DFT results

compound; space group; system; method; calculated direct band gap [eV]
Ga2AlAs3; I-4m2, No. 119; biaxial ε_∥ = -1.2%, (001) plane; HSE06@PBE; 1.728